- monoclinic HfO2, substitutional Tc on the Hf site, charge +2, spin 1/2, about C1 symmetry, nucleus: O with 1 Tc at 1.99 Å and 3 Hf at 2.21 to 2.33 Å, 1.99 Å from the atom with the most spin: r2SCAN on HSE06 geometries (remark: in a test radical the isotropic part was over 25% off the all-electron value) ¹⁷O hyperfine coupling (A_xx + A_yy + A_zz)/3 -3.37 MHz, ¹⁷O dipolar hyperfine coupling T (A∥ = a_iso + 2T) -5.85 MHz
- amorphous Ni45Al30N25, melt-quenched, begun with parallel moments: DFT (PBEsol) (remark: its elements have begun to separate, so it may depend on the cell's size; a learned potential made the glass) d_min(N–N) 2.66 angstrom, d_min(N–Al) 1.79 angstrom, d_min(N–Ni) 1.76 angstrom, d_min(Al–Al) 2.49 angstrom, d_min(Al–Ni) 2.26 angstrom, d_min(Ni–Ni) 2.24 angstrom
- amorphous oxide of In and Ga in the atomic ratio 1:1, O atom (bonded to 1 In and 2 Ga; 2.91 Å from the defect) at an O vacancy holding one H (charge +1; as H on metal; the missing O was bonded to 2 In and 2 Ga; nearest metals Ga at 1.6 Å, In at 2.2 Å, In at 2.3 Å, Ga at 2.6 Å and Ga at 3.6 Å): r2SCAN meta-GGA (remark: such values missed their lab check; a learned potential made the glass) ¹⁷O C_Q 6.03 MHz, η (EFG) 0.20
- monoclinic ZrO2 (P21/c), Fe on Zr's site, net spin 5 μB at charge +1 and 4 μB at charge 0: HISS (remark: the spin is unsure; this method missed its lab check) donor level (+/0) above E_v 1.33 eV, donor level (+/0) below E_c 4.81 eV
- a-InGaZnO (In:Ga:Zn = 1:3:2), O atom (bonded to 1 In, 1 Ga and 2 Zn; 3.27 Å from the defect) at an O vacancy holding two H (charge 0; as two H on metals; the missing O was bonded to 1 Ga and 3 Zn; nearest metals Zn at 1.7 Å, Zn at 2.0 Å, Ga at 2.3 Å, Zn at 2.9 Å and Ga at 3.2 Å): r2SCAN meta-GGA (remark: such values missed their lab check; a learned potential made the glass) ¹⁷O C_Q 3.14 MHz, η (EFG) 0.54
- VN (P-6m2), K migration by the vacancy mechanism, on V's site, paired with a vacancy of V: RPBE on r2SCAN geometries (remark: not checked against measurements; a structure wasn't relaxed in its final electronic state; activation energies built on it missed their lab check) migration energy in the (001) plane 2.81 eV, E_m (3D), upper bound 2.81 eV, highest saddle-point energy for solute jumps, relative to the most stable solute–vacancy pair 0.48 eV
- Cl loss from NbCl5* to give NbCl4* and Cl* on the Si-terminated (10-12) facet of NbSi2 already carrying 5.2 I adatoms per nm², supercell area of 1.53 nm²: RPBE//rev-vdW-DF2 (remark: only an estimate, as no saddle converged; the reactant is unbound in this method, so this means little) E_a from the adsorbed reactant 0.35 eV
- the reaction (CH3)3CNH2* → CH3C(CH2)(CH3)NH2* + H* on Ru(0001) precovered with 2.0 CH2CHCHCH2 per nm², 1.02 nm² cell: harmonic transition-state theory on r2SCAN+rVV10//rev-vdW-DF2 (remark: the same calculation in rev-vdW-DF2 missed its lab check on clean surfaces' barriers; any barrier to entering the layer is left out; may be too fast, as any rise to the separated fragments isn't counted) log10(s_r) at 300 °C, with s_r the reactive sticking coefficient without blocking by the layer -0.2
- the reaction N2H4* → NH2NH* + H* on Mo(321) precovered with 7.2 Cl per nm², 1.11 nm² cell: RPBE//rev-vdW-DF2 (remark: not checked against measurements) energy of reaction with all species adsorbed separately -0.24 eV
- 4H-SiC(0001) slab whose top Si atoms each carry one OH, ordered monolayer of the silanetriol C11H27NO3Si (O-H* + R-Si(OH)3 → O-Si(OH)2R* + H2O, R = 11-aminoundecyl), 2-molecule cell, 3.49 molecules/nm²: rev-vdW-DF2 (remark: this kind of calculation missed its lab check; on the hexagonally stacked one of this polytype's two terraces; such changes were mostly too negative; the silanes aren't cross-linked; the uncoated slab has two close forms, which differ in work function) coating-induced work function change Δφ from the vacuum level shift under flat-band conditions 0.30 eV
- α-cristobalite SiO2(101) at a hydroxyl coverage of 4.9 nm⁻² (one OH per silanol Si), reaction Sn-O-H* + SiMe3(NMe2) → Sn-O-SiMe3* + HNMe2 (next cycle's ligand exchange; following O-H* + SnCl4 → O-SnCl3* + HCl and then O-SnCl3* + H2O → O-SnCl2(OH)* + HCl and then O-SnCl2(OH)* + H2O → O-SnCl(OH)2* + HCl and then O-SnCl(OH)2* + H2O → O-Sn(OH)3* + HCl; the grafted Sn is bonded to one O and one OH of the surface), cell area 1.63 nm²: r2SCAN+rVV10 (remark: not checked against measurements; the reference surface relaxed to a lower form; the starting fragment isn't quite the equation's) reaction energy from separated reactants to separated products -0.85 eV, reaction energy from isolated reactants to adsorbed products (before desorption) -1.18 eV, E_des of the gas-phase product 0.33 eV
- acid hydrolysis of the Si–O bond in the SiO2 cluster model Si(OH)2F-OSi(OH)3 by aqueous H3O⁺, no added explicit water, 1 mol L⁻¹ etchant, associative reaction path: ωB97M-V/C-PCM//B3LYP-D4 (remark: this method missed its lab check; with so few waters the barrier may be far off) largest free energy barrier at 25 °C measured from the reactants or any preceding minimum 90.4 kJ/mol, base-10 logarithm of the per-bond Eyring rate in s⁻¹ at 25 °C and an etchant concentration of 1 mol L⁻¹ -3.0
- bare Si0.5Ge0.5(100), with buckled dimers (p(2×2)), As atom (in AsH2; bonded to 2 H, and to Si of the surface) of reacted AsH3 (split into AsH2 (on Si) and H (on Si)), coverage 0.82 per nm²: r2SCAN ΔSCF on r2SCAN+rVV10 geometries (remark: not checked against measurements; one random arrangement of the alloy; other products may be lower) ΔE_B(As 3d5/2) relative to As bound to 3 H in AsH3(g) -2.69 eV, As 3d5/2 initial-state shift vs. As bound to 3 H in AsH3(g) 0.10 eV, final-state contribution to the As 3d5/2 core-level shift relative to As bonded to 3 H in gas-phase AsH3 -2.79 eV
- TaCl adsorbate on Si-terminated TaSi2(10-12) bearing 5.2 Cl atoms nm⁻², supercell area of 1.53 nm²: optB88-vdW//rev-vdW-DF2 (remark: the same calculation in rev-vdW-DF2 missed its lab check on clean surfaces; the layer rearranges into a higher form than its reference, and a lower one may exist) E_f [reference phases: Ta(s), HCl(g), H2(g)] -1.43 eV, coverage-induced change in adsorption energy from the clean surface (positive if weaker) 0.28 eV
- clean (110) surface of GaAs, C atom (bonded to 3 H and N; one of 10 alike) of intact adsorbed Ta(NMe2)5, surface coverage 0.74 nm⁻²: HSE06 ΔSCF on r2SCAN+rVV10 geometries (remark: not checked against measurements) C 1s BE shift, ref. C bonded to 3 H and N in gaseous Ta(NMe2)5 -0.34 eV
- added Ir atom in a-Sc2O3, defect charge +1, ensemble average over cells: HSE06 on r2SCAN geometries (remark: not checked against measurements; a learned potential made the glass; a saddle is unconfirmed; a lower path may be missing) energy barrier to migrate 10 Å from the most stable site 3.64 eV
- zircon-type ZrSiO4, Al–vacancy complex (Al_Si–Vac_O), most favourable atomic arrangement for each defect charge: HSE06 hybrid DFT (remark: the supercell may bias an open shell's anisotropy; not checked against measurements) slope of the defect formation energy versus biaxial strain in the (001) plane (tensile positive) for charge state 0 5 meV/%, strain derivative of the defect formation energy for uniaxial stress along [100] (tensile strain positive), charge state 0, minimum over defect orientations -5 meV/%, rate of change of the formation energy with uniaxial-stress tensile strain along [100], q = 0, highest value over orientations 10 meV/%
- amorphous HfO2 between Ti3AlC(001) electrodes, added O atom (bonded to 1 Al at 1.84 Å and 4 Ti at 2.03 to 2.08 Å; 4.0 Å into the electrode from the electrode's outer plane) at interstitial O (4.0 Å into the electrode from the electrode's outer plane) in a stack: r2SCAN meta-GGA (remark: one small model of the interface; the stack's own moments are left out) ground-state net Bader charge on the oxygen atom -1.62 e
- bare (110) surface of RuO2, ordered monolayer of the amine C4H11N (R-NH2 → RNH2*, R = butyl), 2-molecule cell, 5.1 molecules/nm²: BEEF-vdW on rev-vdW-DF2 geometries (remark: this kind of calculation missed its lab check; r2SCAN+rVV10's magnetism here may be an artefact; such changes were mostly too negative; without spin, though the layer may be magnetic) work function change upon coating -2.77 eV
- β-Si3N4(0001) with 6.0 NH2 and 6.0 NH per nm², band of the Hf-N stretch of NH2 bonded to Hf and N (mixed with the symmetric Hf-N stretch of NH2 bonded to Hf and Si; one mode per cell) at the reacting site after the step N-HfCl3* + N2H4 → N-HfCl2(NHNH2)* + HCl (earlier: HfCl4 binds at N-H and loses Cl as HCl), 1.5 nm² cell: DFT (PBEsol) (remark: such values missed their lab check in r2SCAN+rVV10; the product may have lower forms; less sure, as it couples to atoms that were held) harm. freq. 319 cm^-1
- CH2CHNCH2* → CH2NCHCH* + H* on the Al-terminated Ni2Al3(10-11) surface: RPBE//rev-vdW-DF2 E_a from the adsorbed reactant 1.38 eV, energy of the activated complex relative to the reactant in the gas phase -0.95 eV
- a-InGaZnO (In:Ga:Zn = 2:1:3), O atom (of those within 4 Å) whose 1s level changes most at an O vacancy (charge +2): LAK with a full core hole on r2SCAN geometries (remark: such values missed their lab check; a learned potential made the glass; some sites include a lasting rearrangement of the glass) O K-edge XAS centroid (528–548 eV, 1 eV broadening, calibrated to the measured ZnO peak, averaged over the 5 O sites bonded to 1 In, 1 Ga and 2 Zn) 538.55 eV, centre of gravity of the oxygen K-edge absorption spectrum in the range 528–548 eV (broadened by 1 eV, calibrated to the experimental ZnO peak), mean for the 7 sites with 1 In and 3 Zn nearest neighbours 538.36 eV, O K-edge onset shift relative to the same atom without the defect, averaged over 30 sites -0.20 eV, defect-induced shift of the O K-edge XAS onset for the same atom (lowest of 30 sites) -1.30 eV, ΔE_onset (O K-edge XAS, same atom with defect minus without, max over 30 sites) 0.41 eV, 1σ width of the distribution of O K-edge absorption onset shifts over 30 sites 0.37 eV
- MgCl2 surface with (10-14) orientation, reaction Mg* + 2 Cl* + dmpe(g) → Mg vacancy + MgCl2(dmpe)(g) (dmpe = 1,2-bis(dimethylphosphino)ethane) at a top Mg atom (originally bonded to 5 Cl), 1.56 nm² supercell: rev-vdW-DF2//r2SCAN+rVV10 (remark: not checked against measurements) overall reaction energy, normalized per atom removed 1.40 eV
- cubic La2O3 (Ia-3), interstitial Ta: r2SCAN with HSE06 band edges (remark: a lower state may be missing; spin-orbit coupling matters here, and is left out; less sure for a partly filled d or f shell; r2SCAN misplaces the host's 4f levels; a charge may not be stable; the host's gap may be too narrow) triple donor level (3+/2+) above E_v 3.38 eV, triple donor level (3+/2+) below E_c 1.54 eV, double donor level (2+/+) above E_v 4.00 eV, double donor level (2+/+) below E_c 0.92 eV, donor level (+/0) above E_v 4.20 eV, donor level (+/0) below E_c 0.72 eV
- bare Ge(100) surface with buckled (asymmetric) dimers ordered p(2×2), reaction SiH(NMe2)3 → SiH(NMe2)2* + NMe2* (dissociative adsorption), 1.28 nm² supercell: HSE06-D3(BJ)//r2SCAN+rVV10 (remark: not checked against measurements) E_ads of the unreacted molecule (negative = bound) -1.64 eV, ΔE_rxn from the separated reactants to the product -1.44 eV, reaction energy at the most stable site found, from separated reactants to product -1.76 eV
- the reaction AlH(EtCp)* → Al(EtCp)* + H* on Al/Co-terminated CoAl(110): harmonic transition-state theory on r2SCAN+rVV10//rev-vdW-DF2 (remark: the same calculation in rev-vdW-DF2 missed its lab check on barriers; an adsorbate's ring lies on the surface, and has nearly left its metal; the slab's lower magnetic state isn't used) log10 of the forward rate coefficient in s⁻¹ at 200 °C 12.8, log10 of the forward rate coefficient in s⁻¹ at 300 °C 12.9, log10 of the forward rate coefficient in s⁻¹ at 400 °C 12.9
- the gas-phase dissociative electron attachment e⁻ + SnF(hmds) → SnF⁻ + hmds, hmds: bis(trimethylsilyl)amido: PBE0-D3(BJ)//ωB97X-D3(BJ) (remark: not checked against measurements) thermochemical threshold E_th(0 K) 2.32 eV
- acid hydrolysis of the Ge–O bond in the SiGe cluster model Ge(SiH3)3-OH by aqueous H3O⁺, 3 additional explicit water molecules, 1 M etchant, associative mechanism: PBE0-D3(BJ)/SMD//B3LYP-D4 (remark: this method missed its lab check; a structure keeps a stray imaginary mode) relative Gibbs energy of the intermediate adduct (25 °C, separated reactants taken as zero) 23.4 kJ/mol
- InGaZnO4 (P2/m), vanadium (V, which isn't a vacancy) on Ga's site, Ga and Zn ordered in rows, charge 0, spin 1, about Cs symmetry, nucleus: Zn with 4 O at 1.98 to 2.00 Å, 3.18 Å from the atom with the most spin, mean of 2 alike: r2SCAN on HSE06 geometries (remark: the isotropic part lacks core polarization) isotropic hyperfine coupling constant of ⁶⁷Zn 5.73 MHz, ⁶⁷Zn dipolar hyperfine coupling T (A∥ = a_iso + 2T) 0.16 MHz
- a single Hf adatom on Al(100): r2SCAN+rVV10 adatom–Al bond length (shortest) at the most stable site 2.70 angstrom, adatom z coordinate at its ground-state site, with the clean surface's topmost atom at z = 0 1.55 angstrom, adatom local spin magnetic moment, magnitude, by Hirshfeld analysis at the energetically most favorable site 0.00 Bohr magnetons
- acetic acid vapor adsorbed on unpassivated Re(0001), coverage 0.95 per nm², reacted: split into C2H4O (on Re) and O (on Re), 1 C-O bond opened: r2SCAN+rVV10 (remark: this method missed its lab check; other products may be lower) reactive adsorption energy from the gas (negative if exothermic) -2.06 eV
- α-Al2O3 (R-3c), Si on Al's site next to Zn on Al's site, charge -1, spin 1/2, about C1 symmetry: PBEsol on HSE06 geometries (remark: this charge is never the stable one) summed spin population Σρ(Al) 0.06 electrons, summed spin population Σρ(O) 0.48 electrons, summed spin population Σρ(Si) 0.45 electrons, summed spin population Σρ(Zn) 0.01 electrons